Crystal	Space group	Method	Result
MnFeAgGe	F-43m	PET-OMat-S (machine-learned potential)	C11 78.62 GPa; C12 84.65 GPa; C44 32.26 GPa
HfGeN2	P4/mmm	DFT-PBEsol	crystal density 10.04 g/cm^3; average distance from each atom to its closest neighbor 2.249 angstrom; unit cell dimension a 3.181 angstrom; lattice parameter c 4.563 angstrom; ⟨d_NN⟩ (Ge site, 6-fold coordination) 2.260 angstrom